transition-state theory with Eckart tunneling on r2SCAN-D4//ωB97X-D3(BJ) run on the gas-phase ligand exchange SiH2I2 + SnCl4 → SiHClI2 + SnHCl3 (remark: not checked against measurements) finished: log10 of the high-pressure-limit rate constant (cm³ molecule⁻¹ s⁻¹) at 100 °C = -30.7, log10 of the high-pressure-limit rate constant (cm³ molecule⁻¹ s⁻¹) at 200 °C = -27.5, log10 of the high-pressure-limit rate constant (cm³ molecule⁻¹ s⁻¹) at 300 °C = -25.5, log10 of the high-pressure-limit rate constant (cm³ molecule⁻¹ s⁻¹) at 400 °C = -24.0